Calculated properties

tetragonal YMo2Ga2 (space group I4/mmm) / r2SCAN / lightness (L*) 81 / CIELAB a* -4 / CIE b* 0.00 / chroma (C*ab) 4